Calculated properties

With r²SCAN, we obtain for the (11-20) surface of InAlAsSb (space group R3m) (8.6 Å film) an ionization energy of 5.10 eV.
With vdW-DF3-opt2, we obtain for a Br-on-N substitution in pyrite-type PdN2 (1 out of 32) (remark: doubtful) a substitution energy of 2.60 eV.